Compound	Space group	Functional	Result
VGaGe	Fdd2	r2SCAN+rVV10	enthalpy of formation -0.2 eV atom⁻¹
Hf12TlPbGe4C6	P-6	r2SCAN	modulus of rigidity (G) 101 GPa; Young's modulus of elasticity 248 GPa